Calculated properties

At the DFT-PBEsol level, Cl6InKLi2 (R-3) shows a lowest optical phonon at the zone centre (negative if imaginary) of 67.20 cm⁻¹, a mean electronic relative permittivity of 2.706, a long-wavelength refractive index (mean over directions) of 1.645 and a birefringence (extraordinary less ordinary index) of -0.128.